Calculated properties

Ag6Zn6In (P6/mmm) / r²SCAN / distance between nearest zinc atoms: 2.57 Å / distance between nearest silver atoms: 2.71 Å / closest Ag–Zn contact distance: 2.75 Å / closest Ag–In contact distance: 2.96 Å
Y4Al2O (I4/mmm) / r²SCAN / closest Y–O contact distance: 2.29 Å / closest Y–Al contact distance: 3.12 Å